First-principles data

Pt8 Rh1 (space group #139), uniaxial strain ∥ [001]: +1.5% / SCAN+rVV10 / near-Fermi-level density of states (DOS, window half-width ≈ 0.2 eV): 1.746 states/eV per atom
C1 Ga1 Ti3 (space group #221), (001) in-plane biaxial strain of -1.5% / PBEsol / volume: 13.6 Å³/atom
K2SI3Br3 (space group Fmm2) / r2SCAN+D3(BJ) / m_e*: 0.31 m_0
NpBi (space group Fm-3m) / HSE06 (remark: doubtful: the cell is unstable against strain in DFT) / second-order elastic constant C11: 179.1 GPa / second-order elastic constant C12: 5.34 GPa / second-order elastic constant C44: -23.40 GPa
Hg3CdS2Se2 (space group Cmm2) / PET-MAD-S 1.6 (machine-learned potential) / enthalpy of formation: -0.37 eV atom⁻¹
Ga6 Mn1 Zn6 (space group #12) / LDA (remark: doubtful: it includes the strain energy of another functional's geometry) / enthalpy of formation: 0.05 eV atom⁻¹
Ag1 Cl4 Li3 (space group #160) / r2SCAN / orientationally averaged effective hole mass (harmonic average): 2.759 m_0
LaCo3CuC (space group P6/mmm) / PBEsol / near-Fermi-level density of states (DOS, window half-width ≈ 0.4 eV): 0.919 states/eV per atom
Ti2O3 (space group Ia-3), on the lattice of Mn2O3 / MACE-MPA-0 (machine-learned potential) / bulk elastic modulus: 130 GPa [measured: unstrained Ti2O3 (R-3c): bulk modulus 208 GPa]
BaBF5 (space group Pmn21) / PET-OMat-S+D3(BJ) (machine-learned potential) / volume: 14.0 Å³/atom
Cu1 Pt5 Si1 (space group #123), in the Pt₅AgSi lattice / HSE06 / calculated band gap: 0.00 eV
Cr2 Re3 (space group #123) / mBEEF / near-Fermi-level density of states (DOS, window half-width ≈ 0.2 eV): 0.939 states/eV per atom